Simulation summary

Formula	Space group	System	Functional	Remark	Result
a free-standing (101) film of 8 cation layers cut from polar orthorhombic (Pca21) HfO2	-	polar axis c, with 4 H2O taken up on each face per 36 Å² cell	r2SCAN on r2SCAN+rVV10 geometries	not checked against measurements; it may have no barrier to the lower form; some molecules are loosely bound and turn easily; sensitive to the arrangement of H; only metastable	vacuum level (VL) offset of the +P face with respect to the −P face -2.25 eV
[AgI3]²⁻ dissolved in water	-	trigonal planar, singlet	ωB97M-V/SMD//B3LYP-D4 with no outer waters	-	Ag–I Wiberg bond index 0.26
bixbyite indium oxide	Ia-3	Al on the In site, on In bonded to 6 O at 2.19 Å on average, magnetization 1 μB per cell at charge +1 and 0 μB per cell at charge 0, not the lowest-energy form at charge 0	DFT (r2SCAN)	such barriers missed their lab check, and real ones can be far lower	classical electron-capture energy barrier from the crossing of the configuration-coordinate curves, initial charge +1 0.04 eV
H-covered Si(001)-2×1, with one Sn atom in the nearest like top site that isn't bonded to the site	-	reaction H* + H* → H2(g) (recombinative desorption) at neighbouring atoms of two dimers in one row (Si-H and Si-H), surface cell area 2.36 nm²	ωB97M-V//r2SCAN+rVV10	not checked against measurements	reaction energy including product desorption 2.72 eV; reaction energy to the adsorbed products, before desorption 2.67 eV; energy of desorption of the gaseous product 0.05 eV
an As dangling bond (backed by two Ga) near the interface of Al2O3 on As-terminated GaAs(001)	-	0.7 Å into the GaAs from interface 1, the upper As-terminated (001) face of GaAs against Al2O3, total charge +1, reaction: As-H + H in a bond of the channel → bare As + H2	hybrid DFT (HSE06)	one path at one site in one model; the bonds that change differ from those named; an end point may not be fully relaxed; the path dips below its start; the reactants have a lower arrangement; not checked against measurements	energy of the initial configuration referenced to the lone neutral dangling bond, a free H2 molecule and a hole at the GaAs VBM -0.09 eV
gas-phase reaction B(OEt)3 → B(OEt)2 + OEt	-	-	CCSD(T)//PBE0-D3(BJ)	not checked against measurements	BDE at 298 K 568.9 kJ mol⁻¹
O vacancy occupied by a single H atom in amorphous In-Ga-Zn-O (In:Ga:Zn = 2:3:1)	-	-	DD-PBE0	a learned potential made the glass; not checked against measurements; some of its traps are shallow in r2SCAN, and may ionise in a larger cell	std. dev. of the charge-state transition level ε(+1/-1) over sites 0.28 eV; site-to-site standard deviation of the +1/-1 thermodynamic transition level, allowing any energy-lowering hop in each charge state 0.24 eV
W(110) (clean surface)	-	reaction MoCl5 → MoCl5* (between the inhibitors) at a full inhibitor layer of ethanol (bound by EtOH → C2H5O* + ½ H2; 6.7 per nm²), in-plane cell area 1.48 nm², pressure of the gas 10 Pa	transition-state theory on rev-vdW-DF2//r2SCAN+rVV10	not checked against measurements; each molecule is taken to wait as the bound ion; from a constrained structure, not a true saddle; the adsorbed precursor is ionized, so this holds only at about one per cell; the inhibitors move aside, over an unknown barrier; the product can fall back, so it assumes a further step that takes 1 s; the top may be a constrained point on the way into the layer; with estimated vibrations	log10 of the net rate per site in s⁻¹ at 250 °C, ignoring competing reactions -6.4; log10 of the net rate per site in s⁻¹ at 400 °C, ignoring competing reactions -6.2; log10 of the net rate per site in s⁻¹ at 550 °C, ignoring competing reactions -7.7
MgSiO3 in the amorphous state	-	reaction Mg-O + HF → Mg-F + H-O of one molecule with one Mg-O bond, lowest among the bonds of this kind examined	r2SCAN on r2SCAN+rVV10 geometries	the same calculation in r2SCAN+rVV10 missed its lab check on reaction energies; a learned potential made the glass; the search is unsure in glasses with a metal	reaction energy ΔE referenced to the isolated molecule and the bare glass, negative if favorable -1.60 eV
aluminum (Al)	Fm-3m	under [111] uniaxial compressive stress	RPBE	-	compressive true stress σ_true at 0.8% compressive strain 0.70 GPa; compressive true stress σ_true at 2% compressive strain 1.80 GPa; compressive true stress σ_true at 4% compressive strain 3.75 GPa; compressive true stress σ_true at 6% compressive strain 5.90 GPa; compressive true stress σ_true at 8% compressive strain 8.22 GPa; compressive true stress σ_true at 10% compressive strain 10.3 GPa
reaction Ru(chd)(CO)* → Ru(CO)* + chd* on Ru(10-15)	-	chd: 1,3-cyclohexadiene	rev-vdW-DF2	-	TS Ru···C distance (bond cleavage) 3.28 Å; rigid-slab imaginary frequency at the first-order saddle point, given as a positive number 83 cm⁻¹; q_ads(TS), net Bader charge -0.70 e; ZPE correction to the forward barrier -0.02 eV
zinc blende Al0.75Sc0.25N with Ga on 8.33% of the cation sites	-	stress-free, one quasi-random Al32Sc12Ga4N48 cell	DFT-PBEsol	-	a lattice parameter 4.504 Å